| Formula | Theory | Work of separation [J/m²] | Shortest distance across [Å] | Interface dipole [eV] |
|---|---|---|---|---|
| Sr3GeO(100) (Pnma)/Lu2O3(110) (Ia-3) stack | r2SCAN+rVV10 | 1.07 | 2.32 | 0.275 |